Simulation summary

## Sc5Al3 [P4/mmm]
AM05 results
remark: doubtful: it includes the strain energy of another functional's geometry
formation energy: -0.36 eV atom⁻¹

## Cs2InH5 [P4/mmm]
r²SCAN+D3(BJ) results
remark: doubtful: it includes the strain energy of another functional's geometry
formation energy: -0.19 eV atom⁻¹